Computed values

We ran PBEsol on the S_{Br} defect (site 2 of 2) in Fr5AuBr4 (space group Fmmm) (substituted fraction x = 1/12) (remark: doubtful: it relaxed to a cell whose proportions differ from the given one's by over 8%) and found that its substitution energy E_sub is 3.14 eV.

We ran PBEsol+SOC on the Co_{Al} defect (15-fold site) in Fe3Al2Si3 (space group P-1) (substituted fraction x = 1/8) (remark: doubtful: the moment doesn't fit the electron count, so bands are partly filled on this k-mesh) and found that its net spin magnetization integrated over the cell is 2.228 μ_B, its highest spin magnetic moment among all atomic sites is 1.422 μ_B and its largest orbital moment magnitude on any atom is 0.161 μ_B.

When the Bi_{Se} defect in CuGePSe (space group R3m) (substituted fraction x = 1/13) is calculated with r2SCAN, the unit cell dimension a is 3.855 Å, the cell parameter along the c axis is 19.22 Å, the mean distance between the dopant and its 4 nearest neighbours is 2.597 Å and the volume change per atom is 1.312 %.

We ran SevenNet-l3i5 (machine-learned potential) on the neutral Va_{Pd} defect (next to 2 Pd and 10 Pt) in Pt4Pd3 (space group Immm) (supercell of 35 atoms, under palladium-rich conditions) and found that its ΔE_f is 0.79 eV.

We ran HISS on Bi2Sb2S3Se3 (space group Pmc2_1) and found that its computed min. direct gap is 1.786 eV and its harmonic mean of the directional hole effective masses is 0.703 m0.

When NbIrCuAl (space group F-43m) is calculated with HLE17 (remark: doubtful: the gap is so narrow that the bands may be inverted), the harmonic mean of the directional hole effective masses is 0.982 m0.

We ran r2SCAN on the neutral Va_{Al} defect (next to 2 N) in Ga4Al4N5As3 (space group Cm) (vs. pure elements, 32 atoms/cell) and found that its ΔE_f is 2.76 eV.

We ran PBEsol on LaYBC2 (space group I4mm) and found that its computed energy band gap is 0.00 eV.

When a (11-20)-oriented BeCdZnTe3 surface (space group P3m1) (8.5 Å thick film) is calculated with HSE06, the electron affinity χ is 3.10 eV.

When Sc6Cd5Si (space group Cmmm) is calculated with N12, the near-Fermi-level density of states (DOS, window half-width ≈ 0.4 eV) is 0.855 states/eV per atom.

When the neutral Va_{Ga} defect (site 3 of 5) in ordered Ga0.875Al0.125P (space group Pm) (vs. pure elements, 32 atoms/cell) is calculated with r²SCAN+D3(BJ), the ΔE_f is 4.89 eV.

We ran PBEsol on the (010) surface of RuIrCo4 (space group Amm2) (6.5 Å film) and found that its computed energy band gap is 0.00 eV.

When the Gd_{Ra} defect in Ra2VNbO6 (space group I4/mmm) (substituted fraction x = 1/6) is calculated with SOGGA (remark: not the ground state; doubtful), the near-Fermi-level density of states (DOS, window half-width ≈ 0.4 eV) is 0.514 states/eV per atom, the spin polarization around the Fermi energy is -28.99 %, the net spin magnetization integrated over the cell is 8.519 μ_B and the highest spin magnetic moment among all atomic sites is 6.653 μ_B.

We ran LDA on a sheet of Sc2CF2 (space group P-3m1) (number of layers: 1) and found that its electron affinity χ is 4.42 eV.

When Cs2Y2S3Te (space group P3m1) is calculated with PBEsol, the C13 is 24.07 GPa, the C33 is 80.63 GPa, the C44 is 23.78 GPa, the Voigt-Reuss-Hill Poisson ratio ν_VRH is 0.254, the polycrystalline P-wave velocity is 3.981 km/s and the polycrystalline transverse sound velocity is 2.286 km/s.

When Cu3NiTe2Se2 (space group Cmm2) is calculated with HSE06, the computed energy band gap is 0.00 eV.

We ran vdW-DF-C09 on a (100)-oriented BaMgIn3 surface (space group I-4m2) (7.2 Å thick film) and found that its vacuum work function is 3.12 eV.

When a (010)-oriented PtNi3Si4 surface (space group P2_1/m) (8.5 Å thick film) is calculated with r²SCAN-L, the near-Fermi-level density of states (DOS, window half-width ≈ 0.2 eV) is 0.331 states/eV per atom.

We ran r2SCAN on CuAgAl2Te4 (space group I-4) and found that its bulk modulus K is 52 GPa.

We ran r2SCAN on the Mn_{Nb} defect in NbW3Mo2C3 (space group P3m1) (substituted fraction x = 1/4) and found that its unit cell dimension a is 3.050 Å, its cell parameter along the c axis is 14.02 Å, its mean distance between the dopant and its 3 nearest neighbours is 1.986 Å and its volume change per atom is -1.461 %.

When As4O2Se3S (space group Cm) is calculated with rev-vdW-DF2, the m_e* is 0.36 m0.

We ran LDA on AuSb (space group Fm-3m) and found that its near-Fermi-level density of states (DOS, window half-width ≈ 0.2 eV) is 0.483 states/eV per atom and its Fermi velocity averaged over the Fermi surface is 12.67 10⁵ m/s.

When the (110) surface of Ga2SiSe (space group I-42d) (6.0 Å film) is calculated with HSE06, the computed energy band gap is 0.80 eV.

We ran r²SCAN+rVV10 on TaTi2Fe (space group Ama2) and found that its near-Fermi-level density of states (DOS, window half-width ≈ 0.4 eV) is 1.008 states/eV per atom.